hexagonal cadmium telluride, (10-10) surface plane, 12.1 Å thin film by PET-OMat-S (machine-learned potential) -> surface energy 0.17 J/m2
rhombohedral indium(III) oxide, (0001) surface plane, 9.7 Å thin film by r2SCAN meta-GGA (remark: doubtful: it includes the strain energy of another functional's geometry) -> surface energy 1.36 J/m2
CoPtSi2 (space group Pmc2_1, #26), (010) surface plane, 11.8 Å thin film by PET-OMat-S (machine-learned potential) -> surface energy 1.96 J/m2
NiSi2 (space group Fm-3m), (111) surface, 6.2 Å film by PET-OMat-S (machine-learned potential) -> surface energy 1.14 J/m2
AlB2-type tantalum diboride (space group P6/mmm, #191), (11-20) surface plane, 4.6 Å thin film by DFT (PBEsol) -> surface energy 2.93 J/m2
MnNiAgGa (space group P4mm, #99), (110) surface plane, 6.1 Å thin film by DFT (PBE) -> surface energy 1.16 J/m2
Na2CdSnTe4 (space group I-42m, #121), (100) surface plane, 8.2 Å thin film by DFT-LDA (remark: doubtful: it includes the strain energy of another functional's geometry) -> surface energy 0.31 J/m2
Cu2InGaO4 (space group P-3m1, #164), (11-20) surface plane, 8.0 Å thin film by revPBE+D3(BJ) (remark: doubtful: it includes the strain energy of another functional's geometry) -> surface energy 1.14 J/m2
hexagonal close-packed silver, (0001) surface plane, 11.8 Å thin film by r2SCAN meta-GGA (remark: doubtful: it includes the strain energy of another functional's geometry) -> surface energy 0.90 J/m2 [experiment: Ag (Fm-3m): mean surface energy = 1.14 J/m² (crystal-vapour)]
PdNi5 (space group P2/m, #10), (001) surface plane, 12.2 Å thin film by r2SCAN meta-GGA (remark: doubtful: it includes the strain energy of another functional's geometry) -> surface energy 2.21 J/m2
FeAs4 (space group C2/c, #15), (001) surface plane, 20.7 Å thin film by PET-OMat-S (machine-learned potential) -> surface energy 0.49 J/m2
HfZrVN3 (space group P3m1, #156), (11-20) surface plane, 9.5 Å thin film by BLYP (remark: doubtful: it includes the strain energy of another functional's geometry) -> surface energy 1.92 J/m2